Calculated properties

| formula | space group | theory | remark | result |
|---|---|---|---|---|
| Na3As (0001) with a CaI2 (0001) overlayer | - | r²SCAN+rVV10 with HSE06 band edges | - | valence band offset E_v(film) − E_v(substrate) -3.52 eV; conduction band offset E_c(film) − E_c(substrate) 0.0442 eV |
| P63/mmc Zr(0001) on P63/mmc MoS2(0001) | - | r²SCAN+rVV10 | - | shortest interatomic distance across the interface 2.56 Å; interface dipole -0.553 eV |
| GaN/In0.25Al0.0625Ga0.6875N on GaN(10−10) | - | HSE06 + spin-orbit coupling | - | conduction band offset E_c(second layer) − E_c(first layer) -0.519 eV; calculated E_g(first layer) 3.22 eV; calculated E_g(second layer) 2.47 eV |
| P63/mmc WS2(0001) on P63mc ZnO(0001)B, fit 2 | - | r²SCAN+rVV10 | - | work of separation (WoS) 0.657 J/m²; shortest interatomic distance across the interface 2.28 Å |
| F-43m BeTe(111)A on P41212 TeO2(110), fit 4 | - | r²SCAN+rVV10 with HSE06 band edges | - | valence band offset E_v(film) − E_v(substrate) 2.23 eV; conduction band offset E_c(film) − E_c(substrate) 0.489 eV |
| Fm-3m TiN(100) on P4/mmm K2PtCl4(001) | - | r²SCAN+rVV10 | this method failed a lab check: work of separation | work of separation (WoS) 0.278 J/m² |
| FeMn3Ge2 | Ibam, orthorhombic | DFT-r2SCAN | - | largest atomic magnetic moment 3.72 Bohr magnetons; volume magnetization μ_0M 0.00 T; unsigned degree of spin polarisation at E_F 0.00 %; energy by which FM order is favored over the best competing order -18 meV per magnetic atom |
| Al (111)/La3TaO7 (110) contact, fit 4 | - | r²SCAN+rVV10 with HSE06 band edges | this method failed a lab check: a barrier's change between two metals on one substrate | electron injection barrier 1.86 eV; hole injection barrier 3.07 eV |
| InN (10-10) with a BaGeO3 (001) overlayer | - | r²SCAN+rVV10 with HSE06 band edges | - | valence band offset E_v(film) − E_v(substrate) -2.45 eV; conduction band offset E_c(film) − E_c(substrate) 2.37 eV |
| Sb (0001)/Ba3V2O8 (0001) contact | - | r²SCAN+rVV10 with HSE06 band edges | this method failed a lab check: a barrier's change between two metals on one substrate | electron injection barrier 3.63 eV; hole injection barrier 1.71 eV |
| SrxPb1−xZrO3 (x = 0.5)–BaxSr1−xZrO3 (x = 0.5) heterointerface on PbZrO3(001) | - | a dielectric-dependent hybrid + spin-orbit coupling | - | valence band offset E_v(first layer) − E_v(second layer) 1.17 eV; calculated E_g(first layer) 4.34 eV; calculated E_g(second layer) 5.49 eV |
| YP (100) deposited on GaP (110) | - | r²SCAN+rVV10 | this method failed a lab check: work of separation | work of separation (WoS) 0.649 J/m² |
| Fm-3m BaTe(100) on P41212 SiO2(001), fit 2 | - | r²SCAN+rVV10 with HSE06 band edges | - | valence band offset E_v(film) − E_v(substrate) 3.34 eV; conduction band offset E_c(film) − E_c(substrate) -2.18 eV |
| HoHg (100) deposited on BaSe3 (001) | - | r²SCAN+rVV10 | - | shortest interatomic distance across the interface 2.84 Å; interface dipole -1.51 eV |
| LaMg (100) deposited on Ba2ZnO3 (001) | - | r²SCAN+rVV10 | this method failed a lab check: work of separation | work of separation (WoS) 1.08 J/m² |
| R-3m RbLuO2(0001) on Fd-3m Ge(111) | - | r²SCAN+rVV10 | - | work of separation (WoS) 0.517 J/m²; shortest interatomic distance across the interface 3.71 Å; interface dipole -3.86 eV |
| Hf2Ge (101) deposited on AgCuS (100) | - | r²SCAN+rVV10 | - | shortest interatomic distance across the interface 2.46 Å; interface dipole -1.02 eV |
| Fe (110) deposited on CuAlTe2 (110), fit 2 | - | r²SCAN+rVV10 | - | shortest interatomic distance across the interface 2.48 Å; interface dipole 0.627 eV |
| Nb5N6 (0001) deposited on LaRu2 (111) | - | r²SCAN+rVV10 | - | work of separation (WoS) 4.13 J/m²; shortest interatomic distance across the interface 2.33 Å; contact potential difference Φ(film) − Φ(substrate) 0.592 eV |
| BaTe2 (101) deposited on TaON (11-1) | - | r²SCAN+rVV10 | - | work of separation (WoS) 0.938 J/m²; shortest interatomic distance across the interface 2.61 Å; interface dipole -0.961 eV |
| LiO (10-12) deposited on HfPdSn (110) | - | r²SCAN+rVV10 | - | work of separation (WoS) 6.13 J/m²; shortest interatomic distance across the interface 1.92 Å; interface dipole 0.153 eV |
| In (101) deposited on ThIr5 (10-10), fit 3 | - | r²SCAN+rVV10 | - | work of separation (WoS) 2.66 J/m²; shortest interatomic distance across the interface 2.67 Å; contact potential difference Φ(film) − Φ(substrate) -1.62 eV |
| BeTe (110) with a Ba3V2O8 (01-12) overlayer | - | r²SCAN+rVV10 with HSE06 band edges | - | valence band offset E_v(film) − E_v(substrate) -4.04 eV; conduction band offset E_c(film) − E_c(substrate) -1.08 eV |
| PtGe2 (010) deposited on LaCuO2 (01-12) | - | r²SCAN+rVV10 | - | shortest interatomic distance across the interface 1.94 Å; interface dipole 1.84 eV |
| Cmcm CaTi2O4(001) on R-3m HgIn(01-12) | - | r²SCAN+rVV10 | - | work of separation (WoS) 1.41 J/m²; shortest interatomic distance across the interface 3.15 Å; contact potential difference Φ(film) − Φ(substrate) -0.958 eV |
| Ga2Te5 (101) with a RbNdS2 (10-11) overlayer, fit 2 | - | r²SCAN+rVV10 with HSE06 band edges | 4f levels left out | valence band offset E_v(film) − E_v(substrate) -1.03 eV; conduction band offset E_c(film) − E_c(substrate) 0.548 eV |
| F-43m CdS(110) on R-3m SmSI(0001) | - | r²SCAN+rVV10 with HSE06 band edges | 4f levels left out | valence band offset E_v(film) − E_v(substrate) 0.376 eV; conduction band offset E_c(film) − E_c(substrate) -0.690 eV |
| ZrTl2O3 | Pnma, orthorhombic | DFT-r2SCAN | the crystal is unstable | energy liberated by reaction with solid Al 5.80 eV per Al atom |
| MgSb2O6 (001) with a trigonal La2O3 (0001) overlayer | - | r²SCAN+rVV10 with HSE06 band edges | - | valence band offset E_v(film) − E_v(substrate) 0.460 eV; conduction band offset E_c(film) − E_c(substrate) 2.46 eV |
| Re(0001) on Sr-ended SrZrO3(010) (orthorhombic perovskite structure) | - | r²SCAN+rVV10 | - | interlayer distance at the interface 2.43 Å |
| LiAlGe (110) deposited on LiAlSi (110) | - | r²SCAN+rVV10 | - | work of separation (WoS) 2.04 J/m²; shortest interatomic distance across the interface 2.55 Å; interface dipole 0.0530 eV |
| Pb (110) contact to InSe monolayer | - | r²SCAN+rVV10 | - | work per unit area to rigidly separate the interface 0.357 J/m²; equilibrium interlayer distance d_eq 2.98 Å; WF of the contact 3.76 eV; change in vacuum level upon adsorption of the 2D material 0.472 eV |